DFT results

nickel monogermanide (NiGe) (C2/m) | DFT-r2SCAN | shortest distance from Ge to its first shell of neighbours 2.374 Å | longest distance from Ge to its first shell of neighbours 2.488 Å
ordered Co2AlSi1.5Ge0.5 (Cm) | DFT-r2SCAN | shortest distance from Ge to its first shell of neighbours 2.286 Å | longest distance from Ge to its first shell of neighbours 2.805 Å
CoPtIr2Ge2Si6 (Pm) | DFT-r2SCAN | shortest distance from Ge to its first shell of neighbours 2.377 Å | longest distance from Ge to its first shell of neighbours 3.050 Å